Computed values

Cr₂W in Fd3̄m, no. 227, neutral vacancy on the W sublattice (VW), supercell size: 24 atoms by HSE06 → average DOS within approximately ±0.4 eV of the Fermi level 0.648 states/eV per atom
CoZr₆Si₂ in P31m, no. 157 by PBEsol → average DOS within approximately ±0.4 eV of the Fermi level 1.019 states/eV per atom
Si₄C in I4₁/amd, no. 141 by rMS-RPBEl → average DOS within approximately ±0.4 eV of the Fermi level 0.086 states/eV per atom
NbTeS in Cm, no. 8 by rVV10 → average DOS within approximately ±0.4 eV of the Fermi level 0.854 states/eV per atom
Ga₃Rh₄Sc in Pmmm, no. 47, neutral Sc antisite on the Rh site (ScRh) (next to 6 Ga, 6 Rh and 2 Sc), supercell size: 32 atoms by mBEEF → average DOS within approximately ±0.4 eV of the Fermi level 0.351 states/eV per atom
ordered V₆Mo₀.₅W₀.₅Mn in I4/mmm, no. 139 by r²SCAN+rVV10 → average DOS within approximately ±0.4 eV of the Fermi level 1.179 states/eV per atom, mixing energy relative to V₆MoMn and V₆WMn in the P4/mmm structure -0.303 meV/atom
VWS₂Se₂ in P1, no. 1, neutral vacancy on the vanadium sublattice (v(V)) (next to 1 S and 5 Se), supercell size: 24 atoms by LDA → average DOS within approximately ±0.4 eV of the Fermi level 0.401 states/eV per atom
BiPtBaO₆ in P312, no. 149, neutral H interstitial defect (Hᵢ), supercell size: 27 atoms by HSE06 → average DOS within approximately ±0.4 eV of the Fermi level 0.429 states/eV per atom